## Zr3Mn8Ga (space group P3m1), neutral Mn vacancy (next to 6 Mn), 36-atom cell
HISS results
remark: doubtful
total spin magnetic moment of the cell: 69.86 Bohr magnetons

## LiNbO3-type ZnGeO3, manganese substituting for zinc (MnZn), 1-in-8 replacement
WC results
total spin magnetic moment of the cell: 4.999 Bohr magnetons
maximum atom-resolved spin moment: 4.495 Bohr magnetons

## CaInVF6 (space group No. 149), neutral oxygen at an interstitial site (O_i), supercell size: 27 atoms
r²SCAN results
total spin magnetic moment of the cell: 4 Bohr magnetons
maximum atom-resolved spin moment: 1.507 Bohr magnetons

## pyrite-type CdO2, neutral lithium at an interstitial site (Li_i), supercell size: 24 atoms
r²SCAN results
total spin magnetic moment of the cell: 0.999 Bohr magnetons
maximum atom-resolved spin moment: 0.445 Bohr magnetons

## triclinic Mg2V2O7, arsenic substituting for oxygen (As_O) (site 2 of 7), 7.14% As doping
GGA-PBEsol results
total spin magnetic moment of the cell: 1 Bohr magnetons
maximum atom-resolved spin moment: 0.408 Bohr magnetons

## LiLa2FeO6 (space group No. 148), potassium substituting for lanthanum (KLa), 1-in-8 replacement
r2SCAN+rVV10 results
remark: not the ground state
total spin magnetic moment of the cell: 14 Bohr magnetons
maximum atom-resolved spin moment: 2.377 Bohr magnetons

## BiSb5Se3Te6 (space group No. 156), neutral antisite bismuth on the selenium sublattice (BiSe) (next to 6 Sb), supercell size: 45 atoms
MS-B86bl results
remark: doubtful: the moment doesn't fit the electron count, so bands are partly filled on this k-mesh
total spin magnetic moment of the cell: 0.540 Bohr magnetons
maximum atom-resolved spin moment: 0.056 Bohr magnetons

## alpha-Cs3Sb2Cl9 (space group P-3m1), Cd substituting for Sb, 25% Cd
GGA-PBEsol results
remark: doubtful
total spin magnetic moment of the cell: 0.312 Bohr magnetons
maximum atom-resolved spin moment: 0.027 Bohr magnetons